According to PET-OMAD-S+D3(BJ) (machine-learned potential), BiSbTe3 (P21/m) has a volume of 30.6 Å³ per atom.
At the HSE06 level, the (010) surface of Cs2PdBi2 (Cmcm) (7.6 Å film) shows a calculated smallest direct gap of 1.245 eV.